formula, space group, system, method, result
RuIr₂Co₂, P-3m1, magnetic configuration: parallel, DFT (PBEsol), calculated energy band gap 0.00 eV
B1 NpSe, -, -, DFT-LDA, volume 22.3 Å³/atom
PtNi2Cu2Al5, P4mm, -, vdW-DF-cx, volume 12.8 Å³/atom
Ca2Ir4LiSi3, P-4m2, -, DFT (r2SCAN), B_0 150 GPa